When an In atom (bonded to 5 O; 3.80 Å from the defect) at an O vacancy holding one H (charge +1; as H on metal; the missing O was bonded to 1 In and 3 Ga; nearest metals Ga at 1.8 Å, In at 2.0 Å, Ga at 2.5 Å, Ga at 2.7 Å and Ga at 3.0 Å) in indium gallium oxide (amorphous, 1 In per 1 Ga) is calculated with DFT-r2SCAN (remark: not checked against measurements; a learned potential made the glass; without the cell's charged background, about 0.2 eV higher per unit of positive charge; with the core hole its sign may differ), the ΔE$_{B}$(In 1s, initial state) with respect to the pristine-film In average is 0.23 eV and the initial-state In 1s core-level binding energy shift relative to the same atom in the defect-free structure is 0.03 eV.
When an In atom (bonded to 5 O; 2.69 Å from the defect) at interstitial H (charge +1; as a hydroxyl; nearest metals In at 2.5 Å, In at 2.7 Å, In at 2.7 Å, Zn at 2.7 Å and Ga at 2.7 Å) in a-InGaZnO$_{4}$ (cooling rate 3 K/ps) is calculated with DFT-r2SCAN (remark: not checked against measurements; a learned potential made the glass; without the cell's charged background, about 0.2 eV higher per unit of positive charge; with the core hole its sign may differ), the ΔE$_{B}$(In 1s, initial state) with respect to the pristine-film In average is 0.43 eV and the initial-state In 1s core-level binding energy shift relative to the same atom in the defect-free structure is 0.51 eV.
We ran DFT-r2SCAN on an In atom (neighbours O at 2.00, 2.06, 2.10, 2.18 and 2.33 Å; nearest metal In at 3.24 Å; 2.87 Å from the defect) at interstitial H (charge +1; as a hydroxyl; nearest metals In at 2.5 Å, In at 2.6 Å, In at 2.7 Å, In at 2.9 Å and In at 3.0 Å) in indium zinc oxide (amorphous, 5 In per 1 Zn) (remark: not checked against measurements; a learned potential made the glass; without the cell's charged background, about 0.2 eV higher per unit of positive charge; with the core hole its sign may differ) and found that its ΔE$_{B}$(In 1s, initial state) with respect to the pristine-film In average is 0.15 eV and its initial-state In 1s core-level binding energy shift relative to the same atom in the defect-free structure is 0.36 eV.
When an In atom (bonded to 5 O; 3.64 Å from the defect) at an O vacancy holding one H (charge -1; as H on metal; the missing O was bonded to 3 In; nearest metals In at 1.4 Å, In at 2.1 Å, In at 2.3 Å, Zn at 2.9 Å and Zn at 3.3 Å) in amorphous In-Ga-Zn-O (In:Ga:Zn = 4:2:3) is calculated with DFT-r2SCAN (remark: not checked against measurements; a learned potential made the glass; it may ionize in a larger cell; metals trap two of the electrons, and in HSE06 such forms are almost never as stable as charge +1; without the cell's charged background, about 0.2 eV higher per unit of positive charge; with the core hole its sign may differ), the ΔE$_{B}$(In 1s, initial state) with respect to the pristine-film In average is -0.19 eV and the initial-state In 1s core-level binding energy shift relative to the same atom in the defect-free structure is 0.00 eV.
When an In atom (bonded to 5 O and 1 H; to 6 O without the defect; 2.01 Å from the defect) at an O vacancy holding one H (charge -1; as H on metal; the missing O was bonded to 2 In and 2 Zn; nearest metals Zn at 2.0 Å, In at 2.3 Å, In at 2.4 Å, Ga at 2.5 Å and Zn at 2.6 Å) in amorphous In-Ga-Zn oxide (In:Ga:Zn = 3:1:1) is calculated with DFT-r2SCAN (remark: not checked against measurements; a learned potential made the glass; it may ionize in a larger cell; metals trap two of the electrons, and in HSE06 such forms are almost never as stable as charge +1; without the cell's charged background, about 0.2 eV higher per unit of positive charge; with the core hole its sign may differ), the ΔE$_{B}$(In 1s, initial state) with respect to the pristine-film In average is 0.17 eV and the initial-state In 1s core-level binding energy shift relative to the same atom in the defect-free structure is 0.33 eV.
We ran DFT-r2SCAN on an In atom (bonded to 5 O; 2.84 Å from the defect) at interstitial H (charge -1; as a hydroxyl; nearest metals In at 2.5 Å, Zn at 2.7 Å, In at 2.8 Å, In at 2.8 Å and In at 3.1 Å) in amorphous In-Ga-Zn oxide (In:Ga:Zn = 2:1:3) (remark: not checked against measurements; a learned potential made the glass; it may ionize in a larger cell; metals trap two of the electrons, and in HSE06 such forms are almost never as stable as charge +1; includes a lasting rearrangement of the glass; without the cell's charged background, about 0.2 eV higher per unit of positive charge; with the core hole its sign may differ) and found that its ΔE$_{B}$(In 1s, initial state) with respect to the pristine-film In average is -0.09 eV and its initial-state In 1s core-level binding energy shift relative to the same atom in the defect-free structure is 0.12 eV.
When an In atom (bonded to 6 O; 3.88 Å from the defect) at an O vacancy (charge 0; the missing O was bonded to 3 In; nearest metals In at 1.5 Å, In at 1.8 Å, In at 3.0 Å, In at 3.6 Å and In at 3.7 Å) in non-crystalline In$_{2}$O$_{3}$ is calculated with DFT-r2SCAN (remark: not checked against measurements; a learned potential made the glass; with the core hole its sign may differ), the ΔE$_{B}$(In 1s, initial state) with respect to the pristine-film In average is -0.43 eV and the initial-state In 1s core-level binding energy shift relative to the same atom in the defect-free structure is 0.02 eV.
We ran DFT-r2SCAN on an In atom (bonded to 5 O; 2.59 Å from the defect) at interstitial H (charge +1; as a hydroxyl; nearest metals In at 2.6 Å, In at 2.6 Å, Ga at 2.8 Å, In at 2.8 Å and In at 3.2 Å) in indium gallium oxide (amorphous, 3 In per 1 Ga) (remark: not checked against measurements; a learned potential made the glass; includes a lasting rearrangement of the glass; without the cell's charged background, about 0.2 eV higher per unit of positive charge; with the core hole its sign may differ) and found that its ΔE$_{B}$(In 1s, initial state) with respect to the pristine-film In average is 0.24 eV and its initial-state In 1s core-level binding energy shift relative to the same atom in the defect-free structure is 0.03 eV.
When an In atom (bonded to 6 O; 3.40 Å from the defect) at an O vacancy holding one H (charge -1; as H on metal; the missing O was bonded to 1 In and 2 Ga; nearest metals Zn at 1.7 Å, In at 1.8 Å, In at 2.3 Å, In at 2.4 Å and Ga at 3.5 Å) in amorphous In-Ga-Zn oxide (In:Ga:Zn = 4:1:1) is calculated with DFT-r2SCAN (remark: not checked against measurements; a learned potential made the glass; metals trap two of the electrons, and in HSE06 such forms are almost never as stable as charge +1; without the cell's charged background, about 0.2 eV higher per unit of positive charge; with the core hole its sign may differ), the ΔE$_{B}$(In 1s, initial state) with respect to the pristine-film In average is -0.12 eV and the initial-state In 1s core-level binding energy shift relative to the same atom in the defect-free structure is -0.05 eV.
When an In atom (bonded to 5 O; 2.85 Å from the defect) at interstitial H (charge -1; as a hydroxyl; nearest metals In at 2.5 Å, In at 2.8 Å, In at 2.8 Å, Ga at 2.8 Å and Zn at 2.9 Å) in amorphous In-Ga-Zn-O (In:Ga:Zn = 10:1:1) is calculated with DFT-r2SCAN (remark: not checked against measurements; a learned potential made the glass; it may ionize in a larger cell; metals trap two of the electrons, and in HSE06 such forms are almost never as stable as charge +1; includes a lasting rearrangement of the glass; without the cell's charged background, about 0.2 eV higher per unit of positive charge; with the core hole its sign may differ), the ΔE$_{B}$(In 1s, initial state) with respect to the pristine-film In average is 0.20 eV and the initial-state In 1s core-level binding energy shift relative to the same atom in the defect-free structure is 0.10 eV.
We ran DFT-r2SCAN on an In atom (bonded to 5 O; 2.46 Å from the defect) at an O vacancy holding one H (charge -1; as H on metal; the missing O was bonded to 3 In and 1 Zn; nearest metals In at 1.7 Å, In at 2.3 Å, In at 2.5 Å, In at 2.5 Å and Zn at 3.5 Å) in amorphous In-Zn oxide (In:Zn = 1:1) (remark: not checked against measurements; a learned potential made the glass; it may ionize in a larger cell; metals trap two of the electrons, and in HSE06 such forms are almost never as stable as charge +1; without the cell's charged background, about 0.2 eV higher per unit of positive charge; with the core hole its sign may differ) and found that its ΔE$_{B}$(In 1s, initial state) with respect to the pristine-film In average is 0.13 eV and its initial-state In 1s core-level binding energy shift relative to the same atom in the defect-free structure is -0.23 eV.
When an In atom (with a share of the trapped electrons; neighbours O at 2.13, 2.15 and 2.36 Å; nearest metal Ga at 2.79 Å; 1.96 Å from the defect) at an O vacancy holding one H (charge -1; as H on metal; the missing O was bonded to 2 In and 1 Ga; nearest metals Ga at 1.5 Å, In at 2.0 Å, In at 2.4 Å, Ga at 3.0 Å and Ga at 3.4 Å) in amorphous In-Ga oxide (In:Ga = 1:2) is calculated with DFT-r2SCAN (remark: not checked against measurements; a learned potential made the glass; metals trap two of the electrons, and in HSE06 such forms are almost never as stable as charge +1; without the cell's charged background, about 0.2 eV higher per unit of positive charge; with the core hole its sign may differ), the ΔE$_{B}$(In 1s, initial state) with respect to the pristine-film In average is -0.15 eV and the initial-state In 1s core-level binding energy shift relative to the same atom in the defect-free structure is -0.26 eV.
When an In atom (bonded to 5 O; 3.82 Å from the defect) at interstitial H (charge +1; as a hydroxyl; nearest metals Ga at 2.3 Å, Zn at 2.4 Å, Ga at 2.7 Å, Zn at 2.9 Å and Ga at 3.6 Å) in amorphous In-Ga-Zn-O (In:Ga:Zn = 1:1:2) is calculated with DFT-r2SCAN (remark: not checked against measurements; a learned potential made the glass; without the cell's charged background, about 0.2 eV higher per unit of positive charge; with the core hole its sign may differ), the ΔE$_{B}$(In 1s, initial state) with respect to the pristine-film In average is 0.14 eV and the initial-state In 1s core-level binding energy shift relative to the same atom in the defect-free structure is 0.10 eV.
We ran DFT-r2SCAN on an In atom (neighbours O at 2.07, 2.08, 2.19, 2.29, 2.31 and 2.34 Å; nearest metal Ga at 3.20 Å) in amorphous In-Ga-Zn-O (In:Ga:Zn = 2:2:1) (defect-free, quenched sample 1) (remark: not checked against measurements; a learned potential made the glass) and found that its ΔE$_{B}$(In 1s, initial state) with respect to the pristine-film In average is 0.14 eV.
When an In atom (bonded to 6 O; 2.66 Å from the defect) at an O vacancy (charge 0; the missing O was bonded to 3 In and 1 Zn; nearest metals Zn at 1.5 Å, In at 2.0 Å, In at 2.4 Å, In at 2.7 Å and In at 3.4 Å) in amorphous In-Ga-Zn-O (In:Ga:Zn = 3:1:2) is calculated with DFT-r2SCAN (remark: not checked against measurements; a learned potential made the glass; includes a lasting rearrangement of the glass; with the core hole its sign may differ), the ΔE$_{B}$(In 1s, initial state) with respect to the pristine-film In average is -0.20 eV and the initial-state In 1s core-level binding energy shift relative to the same atom in the defect-free structure is -0.22 eV.
When an In atom (bonded to 6 O; 2.57 Å from the defect) at interstitial H (charge +1; as a hydroxyl; nearest metals Zn at 2.5 Å, Ga at 2.5 Å, In at 2.6 Å, Ga at 2.7 Å and In at 2.8 Å) in amorphous In-Ga-Zn oxide (In:Ga:Zn = 2:1:1) is calculated with DFT-r2SCAN (remark: not checked against measurements; a learned potential made the glass; without the cell's charged background, about 0.2 eV higher per unit of positive charge; with the core hole its sign may differ), the ΔE$_{B}$(In 1s, initial state) with respect to the pristine-film In average is -0.39 eV and the initial-state In 1s core-level binding energy shift relative to the same atom in the defect-free structure is 0.29 eV.
We ran DFT-r2SCAN on an In atom (with a share of the trapped electrons; neighbours O at 2.10, 2.14 and 2.14 Å; nearest metal Zn at 2.54 Å; 4.03 Å from the defect) at interstitial H (charge -1; as a hydroxyl; nearest metals Zn at 2.4 Å, In at 2.5 Å, Zn at 2.7 Å, Zn at 2.7 Å and In at 2.9 Å) in amorphous In-Ga-Zn-O (In:Ga:Zn = 2:1:2) (remark: not checked against measurements; a learned potential made the glass; metals trap two of the electrons, and in HSE06 such forms are almost never as stable as charge +1; includes a lasting rearrangement of the glass; without the cell's charged background, about 0.2 eV higher per unit of positive charge; with the core hole its sign may differ) and found that its ΔE$_{B}$(In 1s, initial state) with respect to the pristine-film In average is -0.11 eV and its initial-state In 1s core-level binding energy shift relative to the same atom in the defect-free structure is -0.04 eV.